First-principles data

| compound | system | theory | remark | result |
|---|---|---|---|---|
| ZnF2(110) facet | ligand transfer F* + B(CH3)3 → CH3* + BF(CH3)2, which hands CH3 to a top Zn atom (originally bonded to 5 F), 1.65 nm² cell | r2SCAN+rVV10 | - | Bader charge of the reacting F atom at the transition state -0.84 e; Bader charge of the reacting B atom at the transition state 2.05 e; Bader charge of the reacting C atom at the transition state -0.54 e |
| fluorinated alpha-Al2O3(0001), 15.3 F/nm² | ligand transfer F* + SiFCl3 → Cl* + SiF2Cl2, which hands Cl to a top Al atom (originally bonded to 3 O and 3 F), 1.37 nm² cell | r2SCAN+rVV10 | - | Bader charge of the reacting F atom at the transition state -0.91 e; Bader charge of the reacting Si atom at the transition state 3.13 e; Bader charge of the reacting Cl atom at the transition state -0.74 e |
| amorphous HfF4 | ligand transfer F* + SiCl3(CH3) → Cl* + SiFCl2(CH3), which hands Cl to a top Hf atom (originally bonded to 6 F), 1.39 nm² cell | r2SCAN+rVV10 | one site of one small amorphous model | Bader charge of the reacting F atom at the transition state -0.82 e; Bader charge of the reacting Hf atom at the transition state 2.86 e; Bader charge of the reacting Si atom at the transition state 2.97 e; Bader charge of the reacting Cl atom at the transition state -0.65 e |
| InF3(01-12) facet | ligand transfer F* + HBr → Br* + HF, which hands Br to a top In atom (originally bonded to 6 F), 1.17 nm² cell | r2SCAN+rVV10 | - | Bader charge of the reacting F atom at the transition state -0.75 e; Bader charge of the reacting H atom at the transition state 0.29 e; Bader charge of the reacting Br atom at the transition state -0.21 e |
| fluorinated wurtzite ZnO(10-10), with 11.9 F per nm² | ligand transfer F* + CF3COOH → CF3COO* + HF, which hands CF3COO to a top Zn atom (originally bonded to 4 F and 1 O), 1.34 nm² cell | r2SCAN+rVV10 | the saddle may be that of another motion; the surface is metastable, as it has a lower form | Bader charge of the reacting F atom at the transition state -0.75 e; Bader charge of the reacting H atom at the transition state 0.72 e |